First-principles data

- In dangling bond (backed by two P and one O) with Si in place of the In near the interface of Al2O3 on In-terminated InP(001), 0.3 Å from interface 2 on the InP side, bottom cation-terminated InP(001) surface in contact with Al₂O₃: DFT-HSE06 (remark: one site in one model; the defect moves or rebonds away from this site; this method missed its lab check) ε(+2/+1) − E_VBM, InP 1.06 eV